Calculated properties

formula & system & theory & remark & infrared intensity lost (per cell, as that of one line of the same height) [km/mol] \\
\hline
Si(001)-(2×1) surface terminated with hydrogen except at the reaction site & loss peak (mostly the Ge-H stretch of GeH bonded to Ge and two Si) in the infrared difference spectrum (after less before, reacting groups only, field normal to the surface, 20 cm-1 line width) of the step Br* + H* → HBr(g) (at the two atoms of one dimer (Ge-Br and Ge-H)), computational cell 2.4 nm² in area & r2SCAN+rVV10 & not checked against measurements; the product may have lower forms & 19 \\
α-cristobalite SiO2(101) with 4.9 single silanols per nm² & loss peak (mostly the antisymmetric C-H stretch of CH3 bonded to O) in the infrared difference spectrum (after less before, reacting groups only, field normal to the surface, 20 cm-1 line width) of the step O-Hf(OMe)3* + H2S → O-Hf(OMe)2(SH)* + MeOH (earlier: Hf(OMe)4 monomer binds at O-H and loses OMe as MeOH), 1.6 nm² cell & r2SCAN+rVV10 & not checked against measurements; the product may have lower forms & 13 \\
amorphous InGaZnO₄ with a surface OH density of 6.9 nm⁻² & loss peak (mostly the umbrella of CH3 bonded to C) in the infrared difference spectrum (after less before, reacting groups only, field normal to the surface, 20 cm-1 line width) of the step O-H* + O-ZnEt* → (O)2Zn* + C2H6 (earlier: ZnEt2 binds at O-H and loses Et as C2H6), computational cell 1.2 nm² in area & r2SCAN+rVV10 & not checked against measurements; one small patch, and a learned potential made the glass; the product may have lower forms & 2.4 \\
hydroxyl-covered (0001) face of alpha-Al₂O₃ with 15.3 bridged OH groups/nm² & loss peak (mostly the O-H stretch of hydrogen-bonded OH bonded to two Al) in the infrared difference spectrum (after less before, reacting groups only, field normal to the surface, 20 cm-1 line width) of the step O-SiMe3* + AlMe3 → O-AlMe2* + SiMe4 (earlier: SiMe3(NMe2) binds at O-H and loses NMe2 as HNMe2), computational cell 1.4 nm² in area & r2SCAN+rVV10 & not checked against measurements; the product may have lower forms & 130 \\